compound, space group, case, method, remark, result
InGa5Te4S2, "Cm, No. 8", "two-dimensional structure, 1 layer", r2SCAN+D3(BJ), doubtful, electron affinity 3.7 eV
YAuCuIn, "F-43m, No. 216", -, PET-MAD-S 1.6 (machine-learned potential), without LO-TO splitting, ω_max(Γ) 158 1/cm
LaIrAl, -, "(010) slab, about 8 Å thick (on the ordered crystal's own axes), with Sb for the outermost Al", DFT (r2SCAN), -, density of states within about 0.2 eV of the Fermi energy 0.528 states/eV per atom
Zr6CI12, R-3, "neutral I vacancy (2-fold site), 38-atom cell", DFT (r2SCAN), -, calculated HOMO-LUMO gap 0.371 eV